r²SCAN gives ScMn7Co16Si8 (Fm-3m) a largest atomic moment of 3.16 μB, a magnetisation of 1.19 T, a size of the spin polarisation at Fermi level of 100 % and a lead of parallel spins over the best other order of 46 meV per magnetic atom.

r2SCAN+rVV10 predicts that CuTiSe2 (P3m1) has a largest atomic moment of 0.85 μB, a magnetisation of 0.15 T, a size of the spin polarisation at Fermi level of 100 % and a lead of parallel spins over the best other order of 6.6 meV per magnetic atom.

r²SCAN predicts that RbLiCoMnSe3 (C2/m) has a largest atomic moment of 4.08 μB, a magnetisation of 0.00 T and a lead of parallel spins over the best other order of -290.2 meV per magnetic atom.

r2SCAN+U predicts that ZnSc2CrO6 (P21/c) (remark: the magnetic order is undecided) has a largest atomic moment of 1.62 μB, a magnetisation of 0.21 T and a lead of parallel spins over the best other order of 0.0 meV per magnetic atom.

r²SCAN predicts that LiZr2S3 (P6_3/mmc) (remark: the magnetic order is undecided) has a largest atomic moment of 0.12 μB, a magnetisation of 0.06 T, a size of the spin polarisation at Fermi level of 38 % and a lead of parallel spins over the best other order of 3 meV per magnetic atom.

r2SCAN+rVV10 gives Sc2V3Sb4 (I4/mmm) a largest atomic moment of 2.72 μB, a magnetisation of 0.00 T, a size of the spin polarisation at Fermi level of 0.00 % and a lead of parallel spins over the best other order of -239 meV per magnetic atom.

r²SCAN predicts that YPdRuO5 (C2/m) has a largest atomic moment of 1.47 μB, a magnetisation of 0.11 T and a size of the spin polarisation at Fermi level of 41 %.

r²SCAN predicts that Ca5VP4 (R-3m) has a largest atomic moment of 2.20 μB, a magnetisation of 0.00 T and a lead of parallel spins over the best other order of -77 meV per magnetic atom.

r²SCAN predicts that NiZrN2 (Cmcm) (remark: the magnetic order is undecided) has a largest atomic moment of 0.09 μB, a magnetisation of 0.03 T, a size of the spin polarisation at Fermi level of 73 % and a lead of parallel spins over the best other order of 2.9 meV per magnetic atom.

r²SCAN gives GdB2C (R-3m) (remark: the magnetic order is undecided) a largest atomic moment of 6.95 μB, a magnetisation of 0.00 T, a size of the spin polarisation at Fermi level of 0.00 % and a lead of parallel spins over the best other order of -9 meV per magnetic atom.

r²SCAN gives NdTb2O5 (R-3m) (remark: 4f moments left out) a largest atomic moment of 0.29 μB, a magnetisation of 0.10 T, a size of the spin polarisation at Fermi level of 100 % and a lead of parallel spins over the best other order of 6 meV per magnetic atom.

r²SCAN gives Cr7Ge (P-4m2) a largest atomic moment of 2.70 μB, a magnetisation of 0.23 T and a size of the spin polarisation at Fermi level of 75 %.

r²SCAN predicts that Nb3Cr2In (P-1) has a largest atomic moment of 2.50 μB, a magnetisation of 0.00 T and a size of the spin polarisation at Fermi level of 1 %.

r²SCAN predicts that YMo (P2_1/c) (remark: the magnetic order is undecided) has a largest atomic moment of 0.32 μB, a magnetisation of 0.04 T, a size of the spin polarisation at Fermi level of 2 % and a lead of parallel spins over the best other order of -2 meV per magnetic atom.

r²SCAN predicts that Gd3InO6 (R-3) has a largest atomic moment of 6.84 μB, a magnetisation of 0.00 T and a lead of parallel spins over the best other order of -3 meV per magnetic atom.

r²SCAN predicts that Ba2SrFeN3 (P4/nmm) has a largest atomic moment of 1.76 μB, a magnetisation of 0.01 T, a size of the spin polarisation at Fermi level of 10 % and a lead of parallel spins over the best other order of -49 meV per magnetic atom.

r2SCAN+U+rVV10 predicts that Mo2OBr2 (C2/m) has a largest atomic moment of 2.14 μB, a magnetisation of 0.00 T and a lead of parallel spins over the best other order of -416 meV per magnetic atom.

r2SCAN+U gives Ni2InGaO5 (P2) a largest atomic moment of 1.70 μB, a magnetisation of 0.12 T and a lead of parallel spins over the best other order of -50 meV per magnetic atom.

GGA-PBEsol predicts that BaCuTiTe3 (Cmcm) has a largest atomic moment of 0.85 μB, a magnetisation of 0.07 T, a size of the spin polarisation at Fermi level of 95 % and a lead of parallel spins over the best other order of 4 meV per magnetic atom.

r2SCAN+U gives MnInMoO4 (Imma) a largest atomic moment of 4.20 μB, a magnetisation of 0.00 T and a lead of parallel spins over the best other order of -69 meV per magnetic atom.

HSE06+D3 predicts that Fe2PdS4 (Imma) (remark: the magnetic order is undecided) has a largest atomic moment of 3.51 μB.

r²SCAN predicts that BaMnSbSe4 (Pccm) has a largest atomic moment of 4.26 μB, a magnetisation of 0.00 T and a lead of parallel spins over the best other order of -13 meV per magnetic atom.

r²SCAN gives Sr8Ni4O15 (C2/m) (remark: the magnetic order is undecided) a largest atomic moment of 0.79 μB, a magnetisation of 0.08 T, a size of the spin polarisation at Fermi level of 61 % and a lead of parallel spins over the best other order of 0.0 meV per magnetic atom.

r2SCAN+rVV10 gives V2MoS6 (P3m1) (remark: the magnetic order is undecided) a largest atomic moment of 0.90 μB, a magnetisation of 0.14 T, a size of the spin polarisation at Fermi level of 53 % and a lead of parallel spins over the best other order of 0.0 meV per magnetic atom.